Computed values

crystal	system	functional	remark	energy change on moving the solute from a substitutional site in bulk Al to the most stable segregation site [eV]
Cu at the Σ5 symmetric tilt grain boundary on the (310) plane with [001] tilt axis in fcc Al	A = 1.01 nm² per solute	DFT-PBEsol	the same calculation in r2SCAN missed its lab check	-0.50